In the lab, bulk Sb2Se3 (orthorhombic, Pnma) shows a smallest direct gap of 1.17 eV (298 K). HSE06 gives a sheet of rhombohedral Sb2Se3 (2 monolayers) (remark: doubtful: the step to a band edge, which was taken from another method's bands, may not hold here) a calculated direct gap E_g,dir of 0.580 eV.
PBE predicts that the CsLiCrO4(110) surface (No. 216) (slab thickness = 11.6 Å) (remark: doubtful) has an ionization energy of 6.2 eV.
r²SCAN+rVV10 gives SrPb2MgNb2O9 (No. 164) a volume of 13 A^3/atom.
PET-OMat-S (machine-learned potential) gives a neutral Al vacancy defect (v_{Al}) (next to 6 Al and 4 Pt) in Pt2CuAl6 (No. 164) (36-site supercell, all Δμ = 0 relative to the elemental phases) an E_form of 2.3 eV.
RPBE gives the CdHgZnTe3(100) surface (No. 44) (slab thickness = 4.5 Å) (remark: doubtful: it includes the strain energy of another functional's geometry) a surface energy of 0.1 J m-2.
r2SCAN predicts that ordered In0.75Ga0.25N (No. 8) has a calculated VBM–CBM gap of 0.3 eV.
LDA predicts that SrCu4As2 (No. 166) has a mean density of states in a window of roughly ±0.2 eV centred on E_F of 0.206 states/eV per atom.
r2SCAN gives the Sr4As2O(100) surface (No. 139) (slab thickness = 7.3 Å) (remark: doubtful: it includes the strain energy of another functional's geometry) a surface energy of 0.9 J m-2.